DFT results

[r2SCAN meta-GGA] amorphous InGaZnO_x (In/Ga/Zn molar ratio 3/2/1), O atom (bonded to 1 Ga and 2 Zn; 3.10 Å from the defect) at an O vacancy (charge +2; the missing O was bonded to 1 Ga and 3 Zn; nearest metals Zn at 2.4 Å, Zn at 2.5 Å, Zn at 2.6 Å, Ga at 2.7 Å and In at 3.1 Å) (remark: such values missed their lab check; a learned potential made the glass): ¹⁷O quadrupole coupling constant (C_Q) = 3.99 MHz, quadrupole asymmetry parameter η = 0.40
[HSE06 on r²SCAN geometries] amorphous InGaZnO_x (In/Ga/Zn molar ratio 2/3/1), O atom (bonded to 2 Ga and 1 Zn; to 2 Ga and 2 Zn without the defect; 1.77 Å from the defect) at an O vacancy (charge 0; the missing O was bonded to 2 Ga and 1 Zn; nearest metals Ga at 0.9 Å, Ga at 2.0 Å, Zn at 2.2 Å, Zn at 2.9 Å and Ga at 3.2 Å) (remark: such values missed their lab check; a learned potential made the glass; includes a lasting rearrangement of the glass; the sign means little, as η is near 1): ¹⁷O quadrupole coupling constant (C_Q) = 3.79 MHz
[LAK on r²SCAN geometries] amorphous InGaZnO_x (In/Ga/Zn molar ratio 5/1/6), O atom (bonded to 2 In and 2 Zn; 3.85 Å from the defect) at interstitial H (charge -1; as H on metal; nearest metals Zn at 1.6 Å, In at 2.0 Å, In at 3.3 Å, In at 3.3 Å and Zn at 3.4 Å) (remark: such values missed their lab check; a learned potential made the glass; usually not the lowest form at this charge): ¹⁷O quadrupole coupling constant (C_Q) = -2.32 MHz
[HSE06 on r²SCAN geometries] amorphous Ga-Zn oxide (Ga:Zn = 1:2), O atom (bonded to 1 Ga and 2 Zn; 3.93 Å from the defect) at interstitial H (charge +1; as a hydroxyl; nearest metals Zn at 2.3 Å, Zn at 2.4 Å, Ga at 2.5 Å, Zn at 2.5 Å and Zn at 2.5 Å) (remark: such values missed their lab check; a learned potential made the glass): ¹⁷O quadrupole coupling constant (C_Q) = -4.37 MHz
[LAK on r²SCAN geometries] a-In2O3, O atom (bonded to 4 In; 3.65 Å from the defect) at an O vacancy (charge 0; the missing O was bonded to 4 In; nearest metals In at 1.7 Å, In at 2.2 Å, In at 2.3 Å, In at 2.6 Å and In at 3.8 Å) (remark: such values missed their lab check; a learned potential made the glass; it may ionize in a larger cell; includes a lasting rearrangement of the glass): ¹⁷O quadrupole coupling constant (C_Q) = 2.66 MHz
[HSE06 on r²SCAN geometries] amorphous In-Ga-Zn oxide (In:Ga:Zn = 1:4:1), O atom (of a hydroxyl; neighbours Ga at 1.95 Å (which has 4 O), Zn at 2.23 Å (5 O), In at 2.42 Å (5 O); H at 0.984 Å; 0.98 Å from the defect) at an O vacancy holding two H (charge +2; as one H on metal and a hydroxyl; the missing O was bonded to 1 In, 1 Ga and 1 Zn; nearest metals Ga at 2.0 Å, In at 2.2 Å, Zn at 2.2 Å, Ga at 3.2 Å and Ga at 3.8 Å) (remark: such values missed their lab check; a learned potential made the glass): ¹⁷O quadrupole coupling constant (C_Q) = -4.91 MHz, quadrupole asymmetry parameter η = 0.79
[HSE06 on r²SCAN geometries] a-InGaO (In:Ga = 1:5), O atom (bonded to 1 In and 2 Ga; 3.10 Å from the defect) at interstitial H (charge +1; as a hydroxyl; nearest metals Ga at 2.4 Å, In at 2.6 Å, Ga at 2.7 Å, Ga at 2.9 Å and Ga at 3.0 Å) (remark: such values missed their lab check; a learned potential made the glass): ¹⁷O quadrupole coupling constant (C_Q) = 6.04 MHz
[HSE06 on r²SCAN geometries] a-InGaO (In:Ga = 2:1), O atom (of a hydroxyl; neighbours Ga at 1.96 Å (which has 5 O), Ga at 2.28 Å (5 O), In at 2.28 Å (6 O); H at 0.990 Å; 0.99 Å from the defect) at interstitial H (charge +1; as a hydroxyl; nearest metals Ga at 2.4 Å, In at 2.6 Å, Ga at 2.7 Å, In at 2.7 Å and Ga at 2.8 Å) (remark: such values missed their lab check; a learned potential made the glass): ¹⁷O quadrupole coupling constant (C_Q) = -4.47 MHz, quadrupole asymmetry parameter η = 0.61
[r²SCAN with semicore states] a-GaZnO (Ga:Zn = 1:5), O atom (bonded to 1 Ga and 3 Zn at 1.94 to 2.14 Å), defect-free, quenched sample 6 (remark: such values missed their lab check; a learned potential made the glass): ¹⁷O quadrupole coupling constant (C_Q) = 2.18 MHz
[r2SCAN meta-GGA] a-InZnO (In:Zn = 1:5), O atom (bonded to 5 Zn; to 4 Zn without the defect; 3.37 Å from the defect) at interstitial H (charge -1; as a hydroxyl; nearest metals Zn at 2.0 Å, Zn at 2.3 Å, Zn at 2.5 Å, Zn at 2.5 Å and Zn at 2.8 Å) (remark: such values missed their lab check; a learned potential made the glass; it may ionize in a larger cell; metals trap two of the electrons, and in HSE06 such forms are almost never as stable as charge +1): ¹⁷O quadrupole coupling constant (C_Q) = -2.12 MHz, quadrupole asymmetry parameter η = 0.24
[LAK on r²SCAN geometries] a-InZnO (In:Zn = 2:1), O atom (bonded to 2 In and 2 Zn at 2.03 to 2.21 Å), defect-free, quenched sample 4 (remark: such values missed their lab check; a learned potential made the glass): ¹⁷O quadrupole coupling constant (C_Q) = 3.16 MHz
[HSE06 on r²SCAN geometries] a-InZnO (In:Zn = 5:1), O atom (bonded to 4 In; to 3 In without the defect; 2.78 Å from the defect) at an O vacancy (charge +2; the missing O was bonded to 4 In; nearest metals In at 2.4 Å, In at 2.4 Å, In at 2.6 Å, In at 2.7 Å and In at 3.6 Å) (remark: such values missed their lab check; a learned potential made the glass; the sign means little, as η is near 1): ¹⁷O quadrupole coupling constant (C_Q) = -4.30 MHz
[LAK on r²SCAN geometries] amorphous In-Zn oxide (In:Zn = 1:1), O atom (bonded to 2 In and 2 Zn; 2.41 Å from the defect) at an O vacancy (charge +2; the missing O was bonded to 2 In and 2 Zn; nearest metals Zn at 2.4 Å, In at 2.5 Å, Zn at 2.7 Å, In at 2.8 Å and Zn at 2.9 Å) (remark: such values missed their lab check; a learned potential made the glass): ¹⁷O quadrupole coupling constant (C_Q) = 2.88 MHz
[r2SCAN meta-GGA] amorphous In-Zn oxide (In:Zn = 1:2), O atom (bonded to 3 In and 1 Zn; 3.77 Å from the defect) at an O vacancy with two H 4.1 and 4.2 Å away (charge 0; as two H on metals; the missing O was bonded to 4 In; the metals nearest to the vacant site are In at 2.3 Å, In at 2.6 Å, In at 2.6 Å, In at 2.8 Å and Zn at 3.0 Å) (remark: such values missed their lab check; a learned potential made the glass): ¹⁷O quadrupole coupling constant (C_Q) = 2.34 MHz, quadrupole asymmetry parameter η = 0.45
[LAK on r²SCAN geometries] a-InGaO (In:Ga = 1:1), O atom (neighbours Ga at 1.93 Å (which has 4 O), In at 2.12 Å (4 O), In at 2.18 Å (5 O), In at 2.42 Å (6 O); 2.65 Å from the defect) at an O vacancy with one H 4.3 Å away (charge -1; as H on metal; the missing O was bonded to 1 In and 2 Ga; the metals nearest to the vacant site are Ga at 1.6 Å, Ga at 1.7 Å, In at 1.8 Å, Ga at 2.7 Å and Ga at 4.2 Å) (remark: such values missed their lab check; a learned potential made the glass; metals trap two of the electrons, and in HSE06 such forms are almost never as stable as charge +1): ¹⁷O quadrupole coupling constant (C_Q) = 2.95 MHz, quadrupole asymmetry parameter η = 0.24
[r2SCAN meta-GGA] a-GaZnO (Ga:Zn = 2:1), O atom (bonded to 2 Ga and 1 Zn; 2.62 Å from the defect) at an O vacancy holding one H (charge -1; as H on metal; the missing O was bonded to 2 Ga and 2 Zn; nearest metals Ga at 1.8 Å, Zn at 2.1 Å, Zn at 2.1 Å, Ga at 2.4 Å and Ga at 3.3 Å) (remark: such values missed their lab check; a learned potential made the glass; metals trap two of the electrons; includes a lasting rearrangement of the glass): ¹⁷O quadrupole coupling constant (C_Q) = 4.84 MHz, quadrupole asymmetry parameter η = 0.20
[LAK on r²SCAN geometries] a-GaZnO (Ga:Zn = 5:1), O atom (bonded to 3 Ga; to 2 Ga without the defect; 3.46 Å from the defect) at an O vacancy holding two H (charge 0; as two H on metals; the missing O was bonded to 3 Ga; nearest metals Ga at 1.9 Å, Ga at 2.1 Å, Ga at 2.6 Å, Ga at 3.0 Å and Ga at 3.4 Å) (remark: such values missed their lab check; a learned potential made the glass): ¹⁷O quadrupole coupling constant (C_Q) = 4.85 MHz
[r2SCAN meta-GGA] amorphous In-Ga-Zn oxide (In:Ga:Zn = 5:1:3), O atom (bonded to 2 In and 2 Zn; 3.04 Å from the defect) at interstitial H (charge +1; as a hydroxyl; nearest metals In at 2.6 Å, In at 2.6 Å, In at 2.7 Å, In at 2.7 Å and In at 2.8 Å) (remark: such values missed their lab check; a learned potential made the glass): ¹⁷O quadrupole coupling constant (C_Q) = 3.21 MHz, quadrupole asymmetry parameter η = 0.41
[r²SCAN with semicore states] a-InZnO (In:Zn = 1:3), O atom (bonded to 1 In and 3 Zn at 1.96 to 2.30 Å), defect-free, quenched sample 5 (remark: such values missed their lab check; a learned potential made the glass): ¹⁷O quadrupole coupling constant (C_Q) = 2.46 MHz
[r²SCAN with semicore states] amorphous InGaZnO_x (In/Ga/Zn molar ratio 1/3/6), O atom (bonded to 1 In, 2 Ga and 1 Zn at 1.84 to 2.40 Å), defect-free, quenched sample 8 (remark: such values missed their lab check; a learned potential made the glass; the sign means little, as η is near 1): ¹⁷O quadrupole coupling constant (C_Q) = -4.03 MHz
[r2SCAN meta-GGA] a-GaZnO (Ga:Zn = 1:1), O atom (neighbours Ga at 1.86 Å (which has 5 O), Ga at 1.88 Å (5 O), Zn at 1.94 Å (4 O), Zn at 2.45 Å (4 O); 2.51 Å from the defect) at interstitial H (charge -1; as H on metal; nearest metals Zn at 1.7 Å, Ga at 1.8 Å, Zn at 3.1 Å, Zn at 3.2 Å and Ga at 3.2 Å) (remark: such values missed their lab check; a learned potential made the glass; usually not the lowest form at this charge; the sign means little, as η is near 1): ¹⁷O quadrupole coupling constant (C_Q) = -3.17 MHz, quadrupole asymmetry parameter η = 0.97
[HSE06 on r²SCAN geometries] a-Ga2O3, O atom (bonded to 2 Ga; 3.89 Å from the defect) at an O vacancy (charge +2; the missing O was bonded to 3 Ga; nearest metals Ga at 1.8 Å, Ga at 2.5 Å, Ga at 2.5 Å, Ga at 2.5 Å and Ga at 3.1 Å) (remark: such values missed their lab check; a learned potential made the glass; includes a lasting rearrangement of the glass): ¹⁷O quadrupole coupling constant (C_Q) = 5.03 MHz
[r2SCAN meta-GGA] amorphous In-Ga-Zn oxide (In:Ga:Zn = 2:1:1), O atom (bonded to 2 Ga and 1 Zn; 2.83 Å from the defect) at interstitial H (charge +1; as a hydroxyl; nearest metals Zn at 2.5 Å, In at 2.5 Å, Ga at 2.7 Å, In at 2.7 Å and In at 2.9 Å) (remark: such values missed their lab check; a learned potential made the glass; includes a lasting rearrangement of the glass): ¹⁷O quadrupole coupling constant (C_Q) = -5.18 MHz, quadrupole asymmetry parameter η = 0.82
[r2SCAN meta-GGA] a-InGaZnO4 (cooling rate 3 K/ps), O atom (bonded to 2 In and 2 Zn; 3.27 Å from the defect) at an O vacancy holding one H (charge +1; as H on metal; the missing O was bonded to 1 In, 1 Ga and 1 Zn; nearest metals Zn at 1.8 Å, In at 2.0 Å, Ga at 2.5 Å, Ga at 3.3 Å and In at 3.7 Å) (remark: such values missed their lab check; a learned potential made the glass): ¹⁷O quadrupole coupling constant (C_Q) = 3.93 MHz, quadrupole asymmetry parameter η = 0.38